DFT results

CuAl₃P₂S₂ in P4̄m2 (on the lattice of CuAl3P2Se2) was studied in HSE06, where its average nearest-neighbor distance equals 2.380 Å and its average S-site bond length (4 nearest neighbors) equals 2.388 Å.
Ru₂PtPdNi₄ in Pmm2 (on the lattice of Fe2PtPdNi4) was studied in r2SCAN, where its average nearest-neighbor distance equals 2.523 Å and its average Ru-site bond length (12 nearest neighbors) equals 2.583 Å.
Within r2SCAN, Cs4MgCdGe2 in C2/m (on the lattice of Cs4MgCdPb2) is found to have an average nearest-neighbor distance of 3.363 Å and an average Ge-site bond length (2 nearest neighbors) of 2.644 Å.
Within r2SCAN+rVV10, Cu₂MoSe₄ in I4̄2m (+3.6% shear strain between [100] and [001]) is found to have an average nearest-neighbor distance of 2.375 Å, a minimum first-shell distance around Mo of 2.363 Å and a longest Mo–X distance (X = first-shell neighbor) of 2.366 Å.
AgCuAl in Imma (on the lattice of PtCuAl) was studied in r2SCAN, where its average nearest-neighbor distance equals 2.496 Å and its average Ag-site bond length (16 nearest neighbors) equals 2.877 Å.
RaMgSbH in P3m1 (on the lattice of RaMgAsH) was studied in r2SCAN, where its average nearest-neighbor distance equals 2.276 Å and its average Sb-site bond length (3 nearest neighbors) equals 2.689 Å.
Within r2SCAN, TlPtPO₆ in P312 (on the lattice of TlPtAsO6) is found to have an average nearest-neighbor distance of 1.841 Å and an average P-site bond length (6 nearest neighbors) of 1.742 Å.
Within HSE06+D3, C₆H₆N₂O₄Se in Cc (on the lattice of C6H6N2O4S) is found to have an average nearest-neighbor distance of 1.210 Å and an average Se-site bond length (4 nearest neighbors) of 1.726 Å.
Within r2SCAN, Hf2Ti2IrCu in P4/mmm (-3.6% biaxial strain in the (001) plane, other dimensions held) is found to have an average nearest-neighbor distance of 2.699 Å, a minimum first-shell distance around Ir of 2.645 Å and a longest Ir–X distance (X = first-shell neighbor) of 2.645 Å.
Cu₃Pd₃In₂SnSb in Pm (+1.5% biaxial strain in the (001) plane, other dimensions held) was studied in r2SCAN, where its average nearest-neighbor distance equals 2.634 Å, its minimum first-shell distance around Sb equals 2.487 Å and its longest Sb–X distance (X = first-shell neighbor) equals 2.990 Å.
AuCl3 in P21/c (+4.5% shear strain between [001] and [010]) was studied in r2SCAN+D3(BJ), where its average nearest-neighbor distance equals 2.283 Å, its minimum first-shell distance around Au equals 2.255 Å and its longest Au–X distance (X = first-shell neighbor) equals 2.358 Å.
Mn₂CuAu₃ in Cmmm (+3.6% shear strain between [001] and [100]) was studied in PBEsol, where its average nearest-neighbor distance equals 2.686 Å, its minimum first-shell distance around Cu equals 2.686 Å and its longest Cu–X distance (X = first-shell neighbor) equals 2.879 Å.